Calculated properties

With DFT-r2SCAN, we obtain for trigonal Mg3P2 (trimagnesium diphosphide) (P-3m1) an ion-clamped dielectric constant of 7.83. Calculations on tetragonal In8LuP9S36 (I-4) with DFT-r2SCAN yield an ion-clamped dielectric constant of 5.27. With DFT-r2SCAN, we obtain for Ba2CuScO4 (P4/mmm) an ion-clamped dielectric constant of 4.44, a min. optical phonon freq. of 79 cm-1 and a max. Gamma-point phonon frequency (incl. LO/TO splitting) of 728 cm-1. With DFT-HSE06, we obtain for cubic Ba2BeF6 (Fm-3m) an ion-clamped dielectric constant of 2.39, a min. optical phonon freq. (Γ point) of 88 cm-1 and a max. Gamma-point phonon frequency (incl. LO/TO splitting) of 607 cm-1.